First-principles data

With r2SCAN+rVV10, we obtain for the band of the antisymmetric deformation of CH3 bonded to N (mixed with the umbrella of CH3 bonded to N; 8 modes per cell) at the reacting site after the step SiMe2(NMe2)2 → SiMe2(NMe2)* + NMe2* on clean (0001) face of α-phase Al₂O₃ (1.4 nm² cell) (remark: not checked against measurements; other bonds also changed, which the equation doesn't show; the product may have lower forms) an IR band intensity per simulation cell (electric field along the surface normal) of 24 km/mol.

With rev-vdW-DF2, we obtain for an ordered monolayer of the carboxylic acid C7HF5O2 (R-COOH → RCOO* + ½ H2, R = pentafluorophenyl) on bare Al(111) (3.63 molecules per nm², 2 per cell) a ⟨N_bonds⟩ (molecule–surface) of 2 per molecule and a mean O_ads–Al_surf bond length of 1.90 angstrom.

Calculations on one impact of a neutral 25 eV O atom on uncovered Cu(111) substrate (incident along the normal, on a line that passes 0.71 Å from Cu at the top and 1.90 Å from Cu at the top, slab at 0 K, depths below the host's highest atom, negative above it) with r2SCAN molecular dynamics (remark: one trajectory, not a mean) yield a distance from the projectile to the nearest atom at 0.5 fs of 2.90 angstrom, a distance from the projectile to the nearest atom at 4.1 fs of 2.29 angstrom, a distance from the projectile to the nearest atom at 7.6 fs of 1.70 angstrom, a distance from the projectile to the nearest atom at 11.3 fs of 1.19 angstrom, a distance from the projectile to the nearest atom at 12.6 fs of 1.15 angstrom and a distance from the projectile to the nearest atom at 16.1 fs of 1.52 angstrom.

With r2SCAN+rVV10, we obtain for the etch step (*Si)Ge(OH)3 + H2O(g) → *SiH + Ge(OH)4(g) (H2O breaking the last Ge-Si back bond; once the site has reacted with 2 H2O) on H-terminated Si₀.₅Ge₀.₅(100)-(2×1) with one H per dimer atom (at the Ge that starts bonded to O at 1.78, O at 1.79, O at 1.80 and Si at 2.39 Å, whose 2.39 Å bond breaks, 1.22 nm² cell) (remark: not checked against measurements; may include the relief of strain in an etched pit; one random arrangement of the alloy) an energy of the separated products relative to the separated reactants of 0.05 eV, a ΔE (separated reactants → adsorbed products) of -0.46 eV and an energy required to desorb the volatile reaction product of 0.52 eV.

With r²SCAN, we obtain for an O atom (of a hydroxyl; neighbours Zn at 2.12 Å (which has 4 O), In at 2.13 Å (5 O), In at 2.25 Å (6 O); H at 1.023 Å; 1.02 Å from the defect) at interstitial H (charge +1; as a hydroxyl; nearest metals In at 2.6 Å, In at 2.7 Å, In at 2.7 Å, Zn at 2.8 Å and In at 2.9 Å) in amorphous In-Zn oxide (In:Zn = 2:1) (remark: such values missed their lab check; a learned potential made the glass; includes a lasting rearrangement of the glass) a C_Q(¹⁷O) of -3.03 MHz and an electric field gradient asymmetry parameter of 0.18.

With r2SCAN+rVV10, we obtain for a surface Si atom (bonded to Si, and to 3 O of the adsorbate; 1.7 Å below the adsorbate-free surface's top heavy atom) beside reacted RuO4 (split into ClO2Ru (with Cl from the slab, on Si) and 2 × O (on Si)) on Si(111):Cl with a single Cl on every topmost Si atom (coverage 0.87 per nm²) (remark: other products may be lower) a Si-Si bond distance of 2.29 angstrom, a minimum Si–O bond distance to the adsorbed species of 1.60 angstrom and a longest Si–O(ads) bond length of 1.63 angstrom.

With DD-PBE0 on r2SCAN geometries, we obtain for a single W impurity atom in a bond-switched amorphous SiO₂ network at ordinary density (charge 0, mean over cells' lowest sites) (remark: not checked against measurements; the glass is a bond-switching model; this method may prefer other sites) a solution energy relative to a free W atom of -0.82 eV.

Calculations on sphalerite-type GaN with As on 4.17% of the anion positions (stress-free, Ga48N46As2 cell) with HSE06 on r2SCAN+rVV10 geometries (remark: not checked against measurements) yield a total energy relative to the wurtzite structure of 19.7 meV per formula unit.

Calculations on the homogeneous gas reaction in which CuCl and GeH₄ swap ligands to yield CuH and GeH₃Cl with transition-state theory with Eckart tunneling on ωB97M-V//ωB97X-D3(BJ) (remark: not checked against measurements) yield a log10 of the reaction efficiency k/k_coll at 100 °C in the high-pressure limit of -7.4, a log10 of the reaction efficiency k/k_coll at 200 °C in the high-pressure limit of -6.0, a log10 of the reaction efficiency k/k_coll at 300 °C in the high-pressure limit of -5.3 and a log10 of the reaction efficiency k/k_coll at 400 °C in the high-pressure limit of -4.9.

With r²SCAN, we obtain for a freestanding 0.84 nm thick membrane with (101̄0) surface orientation, made of hexagonal molybdenum phosphide [P6̄m2, #187] (6 atomic layers, unlike faces with the top one P-terminated, with 9.7 O atoms/nm² adsorbed in an ordered layer on the top face, 300 K, current along [0001], by projection on atomic spheres) a proportion of the total ballistic conductance G_bal in atomic plane 6 from the top (a plane of molybdenum) of 56.6 %.

Calculations on intact adsorbed SiMe2(NMe2)2 on clean (001) face of HfO₂ in the monoclinic phase (coverage 0.95 per nm²) with r2SCAN on r2SCAN+rVV10 geometries (remark: the surface is metastable, as it has a lower form; a bond of the surface opens) yield an adsorbate-induced VL shift vs. the surface before adsorption of -1.12 eV.

With optB88-vdW//rev-vdW-DF2, we obtain for the reaction Ti(CH3)Cl3* → TiCl3* + CH3* on Al-terminated γ-TiAl(110) precovered with 8.8 Cl per nm² (1.37 nm² cell) (remark: the same calculation in rev-vdW-DF2 missed its lab check on clean surfaces' barriers; the layer has a lower arrangement that the search missed; the surface itself rearranges; counts from the reactant's rearranged layer; the top may be too high, as its layer is in a higher form than the reactant's; the search may have missed a lower arrangement of the layer; may include a further rebuilding of the surface; the layer is metastable; no saddle, and the path may rise further) an energy of the highest point on the proposed path relative to the gas-phase reactant of 1.32 eV.